Calculated properties

Cd4S2SeTe [Amm2] / r2SCAN+SOC / volume: 28.5 Å3/atom